DFT (r2SCAN) run on MgZn2Te3 in Cmc21 finished: density = 4.920 g/cm³, mean distance to the nearest neighbour = 2.672 Å, lattice constant a = 4.383 Å, lattice constant b = 23.03 Å, lattice constant c = 7.195 Å, mean distance from the Te site to its 4 nearest neighbours = 2.700 Å
PET-MAD-S 1.6 (machine-learned potential) run on Li₂Ga in Cmcm, uniaxial [010] strain of -2% (remark: without LO-TO splitting) finished: highest zone-center phonon = 418 cm⁻¹
DFT (LDA) run on PNO in Cc, +3% (001) biaxial strain finished: calculated smallest direct gap = 5.308 eV
PET-OMat-S (machine-learned potential) run on CaMgZn₂Al in I4̄m2, -1.5% (001) biaxial strain finished: volume = 20.7 Å³ per atom